Calculated properties

| formula | symmetry | system | functional | result |
|---|---|---|---|---|
| Ti4MoGeSi2 | Imm2, #44 | +2.4% biaxial strain parallel to (001) | DFT-HSE06 | computed energy band gap 0.00 eV |
| HfPt2S2Se4 | P3m1, #156 | at a pressure of 0.5 GPa | DFT-r2SCAN | computed minimum direct band gap 1.092 eV |
| Tl2LiAgBr2Cl2 | Pmm2, #25 | lattice parameters set to Cs2LiAgBr2Cl2 values | DFT-r2SCAN | strong optical absorption onset E_onset at 10 μm⁻¹ 3.874 eV; R(589 nm) 12.30 %; index of refraction n for 589 nm light 2.081; absorption index k at 589 nm 0.000; index of refraction n for 193 nm light 1.469; absorption index k at 193 nm 1.226 |
| Rb2Li4UO6 | P-3m1, #164 | - | DFT-HSE06 | computed energy band gap 4.09 eV |